SnSrSe2 (space group Pmc2_1, #26) by HSE06 hybrid DFT → calculated energy band gap 0.56 eV
HfLa2MgO6 (space group R-3, #148), fixed MgLa2GeO6 cell by RS-DDH → calculated energy band gap 6.91 eV
Ta3Ba4NaO12 (space group Im-3m, #229) by MN12-SX → calculated energy band gap 4.87 eV
NbSn2Se6 (space group C2/m) by optB88-vdW → calculated energy band gap 0.00 eV